Co3 Fe4 in I4/mmm, no. 139 / MACE-MPA-0 (machine-learned potential) / cell volume per atom 11.7 Å3/atom
In2GaAl2B3P8 in P222 / MACE-MPA-0 (machine-learned potential) / cell volume per atom 18.3 Å3/atom